{"compound": "ordered W0.5Mo0.5SSe", "space_group": "Cm, #8", "system": "atomically thin sheet, 1L nanosheet", "method": "PBE+D3(BJ)", "electron affinity (EA) [eV]": 3.9}
{"compound": "ordered Hf0.2Ti0.8N", "space_group": "R-3m, #166", "system": "substitutional P on the N site (site 2 of 3), on 1 of 20 sublattice sites", "method": "PBEsol", "substitution energy [eV]": 3.7}
{"compound": "AuS", "system": "(10-10) film, about 10 Å thick, with Te for the outermost S", "method": "revPBE", "workfunction [eV]": 4.9}
{"compound": "NiAs-type NiBi", "method": "PBE", "electronic DOS in a window of about ±0.2 eV centered on the Fermi energy [states/eV per atom]": 0.624, "mean Fermi velocity ⟨vF⟩ [10⁵ m/s]": 6.330}